DFT results

PBEsol on r²SCAN geometries gives S on Ru's site at the coherent twin boundary on (10-11) in Ru (space group P63/mmc) (remark: not checked against measurements; a lower structure may be missing) an E<sub>seg</sub> at the tighter in-plane site of the fault, negative for binding of -1.099 eV.
transition-state theory on rev-vdW-DF2//r²SCAN+rVV10 predicts that the etch step (*O)3Si(NH2) + HCl(g) → (*O)2SiCl(NH2) + *OH (HCl breaking the Si-O back bond) on α-cristobalite SiO2(101) with 4.9 single silanols per nm² (1.63 nm² cell) (remark: r2SCAN+rVV10 missed its lab check on barriers) has a common logarithm of the rate in s⁻¹ per empty site for crossing the barrier from the gas at 1 Torr and 25 °C of -18.4, a common logarithm of the rate in s⁻¹ per empty site for crossing the barrier from the gas at 1 Torr and 250 °C of -9.7, a common logarithm of the rate in s⁻¹ per empty site for crossing the barrier from the gas at 1 Torr and 600 °C of -4.9, a log10 of the rate constant in s⁻¹ for reaction from the adsorbed state at 25 °C of -14.3, a log10 of the rate constant in s⁻¹ for reaction from the adsorbed state at 250 °C of -3.3 and a log10 of the rate constant in s⁻¹ for reaction from the adsorbed state at 600 °C of 2.5.
r²SCAN+rVV10 gives polar orthorhombic (Pca21) HfO2 with uncompensated vacancies on 3.12% of the O sites ((001) film at -2% biaxial strain, Hf32O62 cell, single domain, axis 1 the long one and 3 along the polarization as counted from fluorite) (remark: not checked against measurements) a stiffness matrix element C11 of 467 GPa, a stiffness matrix element C22 of 410 GPa, a stiffness matrix element C33 of 412 GPa, a stiffness matrix element C23 of 147 GPa, a stiffness matrix element C13 of 143 GPa and a stiffness matrix element C12 of 203 GPa.
PBEsol on r²SCAN geometries predicts that amorphous Y<sub>2</sub>Si<sub>2</sub>O<sub>7</sub> with one added Li atom (Fermi level at mid-gap) (remark: not checked against measurements; a learned potential made the glass) has a charge state with the lowest formation energy of 1 e.
transition-state theory on HSE06-D3(BJ)//r²SCAN+rVV10 gives the reaction HfCl4 → HfCl3* + Cl* at a full inhibitor layer of aniline (bound by aniline + OH* → C6H6N* + H2O; 3.6 per nm²), less one molecule per cell, on Co native oxide surface model: wurtzite CoO(0001), 5.7 OH/nm², all bridging (1.40 nm² cell, gas at 10 Pa) (remark: not checked against measurements; the product can fall back, so it assumes a further step that takes 1 s; with estimated vibrations) a log₁₀ of the net reaction rate per surface site (s⁻¹) at 150 °C, side reactions ignored of -0.3, a log₁₀ of the net reaction rate per surface site (s⁻¹) at 250 °C, side reactions ignored of 0.0 and a log₁₀ of the net reaction rate per surface site (s⁻¹) at 350 °C, side reactions ignored of 0.2.
HSE06 (partly with r²SCAN force constants) + T-matrix and Boltzmann transport predicts that Nb on Ga's site in wurtzite GaN (space group P63mc) (charge +2, no free-carrier scattering, 1e20 defects/cm³, averaged over directions) (remark: the same calculation in r2SCAN missed its lab check on dopants that give free carriers; the defect's scattering is probably a little low; from a small supercell, whose images affect the defect strongly) has a drop in κ<sub>lat</sub> at T = 300 K of 35 % and a 1/κ<sub>defective</sub> − 1/κ<sub>pristine</sub> at 300 K of 2.3 m K/kW.
optB88-vdW//rev-vdW-DF2 gives cyclo[CH(Si)CHCHCHCH] adsorbed on Si-terminated ZrSi2(021) (axes c < a < b) (remark: the same calculation in rev-vdW-DF2 missed its lab check) an energy of formation from SiH<sub>4</sub>(g), CH<sub>4</sub>(g) and H<sub>2</sub>(g) of 4.87 eV.
r²SCAN+rVV10//rev-vdW-DF2 predicts that bond scission in SiCl<sub>2</sub>* yielding SiCl* + Cl* on Si-terminated TiSi(210) (axes chosen so that b < c < a) (remark: the same calculation in rev-vdW-DF2 missed its lab check) has an E<sub>a</sub> from the adsorbed reactant of 0.24 eV and an E<sub>TS</sub> − E(gas-phase reactant) of -2.39 eV.
PBE0-D3(BJ)//ωB97X-D3(BJ) gives gaseous Hf(vinyl)(OMe)3 (name: trimethoxo(vinyl)hafnium) (remark: not checked against measurements) a vertical ionization energy of 8.98 eV and a first adiabatic ionization energy of 8.08 eV.
CCSD(T)//ωB97X-D3(BJ) gives the Cl⁻ + SrCl⁺ ion-pair channel of gas-phase SrCl<sub>2</sub> under electron impact (remark: not checked against measurements) a 0 K thermochemical threshold energy of 6.91 eV.
r²SCAN with semicore states predicts that an O atom (bonded to 4 Zn at 1.98 to 2.02 Å) in amorphous In-Zn oxide (In:Zn = 1:3) (defect-free, quenched sample 1) (remark: such values missed their lab check; a learned potential made the glass) has a ¹⁷O quadrupolar coupling constant C_Q of -2.32 MHz.
r²SCAN+rVV10 gives the band of the antisymmetric N-C stretch of CH3 bonded to N (mixed with the rock of CH3 bonded to N; one mode per cell) at the reacting site after the step N-H* + HfCp(NMe2)3 → N-Hf(C5H5)(NMe2)2* + HNMe2 on β-Si<sub>3</sub>N<sub>4</sub>(0001) (NH<sub>2</sub>: 6.0 nm⁻², NH: 6.0 nm⁻²) (1.5 nm² cell) (remark: the product may have lower forms) an avg. bond length (stretching bonds) of 1.449 Å, a k<sub>∥</sub> (Cartesian, interatomic, along the bond) of 20.2 eV/Å² and an assigned motion's contribution to the vibrational band of 54 %.
ωB97M-V//r²SCAN+rVV10 predicts that aniline adsorbed on hydroxylated monoclinic ZrO2(-111), with 4.5 bridging OH per nm² (1.33 nm² cell) (remark: not checked against measurements; includes a rearrangement of the surface) has a molecular adsorption energy, E(surface + molecule) − E(surface) − E(molecule) of -1.69 eV.
PBEsol gives antipolar orthorhombic (Pbca) Hf0.5Zr0.5O2 with Y on 12.5% of the cation sites and Ta on 12.5% of the cation sites (stress-free, one quasi-random Hf12Zr12Y4Ta4O64 cell) (remark: not checked against measurements) a minimum pseudocubic lattice parameter of 5.024 Å, an intermediate pseudocubic lattice parameter of 5.079 Å and a longest pseudocubic axis of 5.239 Å.
rev-vdW-DF2 predicts that CC(O)CO_ads on molybdenum (111) (remark: this method missed its lab check) has an energy of formation from CH<sub>4</sub>(g), H<sub>2</sub>O(g) and H<sub>2</sub>(g) of 2.70 eV.
PBEsol gives rutile TiO<sub>2</sub> with 1 Ti replaced by Y and 1 O by F in a supercell of 16 formula units (lowest arrangement found, stress-free, space group Cm) (remark: not checked against measurements; the rutile cell can't hold a distortion that may lower it) a lowest Γ-point optical phonon frequency (48-atom cell, no LO-TO splitting) of 30 cm^-1 and a max. optical phonon freq. at Γ (48-atom cell, no NAC) of 812 cm^-1.